amorphous InGaZnO_x (In/Ga/Zn molar ratio 2/1/3), Zn atom (bonded to 4 O; 3.35 Å from the defect) at an O vacancy holding one H (charge +1; as H on metal; the missing O was bonded to 3 In; nearest metals In at 2.1 Å, In at 2.2 Å, In at 2.6 Å, Ga at 2.7 Å and Ga at 3.2 Å)
functional: HSE06 on r2SCAN geometries
remark: such values missed their lab check; a learned potential made the glass
⁶⁷Zn quadrupolar coupling constant C_Q: 23.1 MHz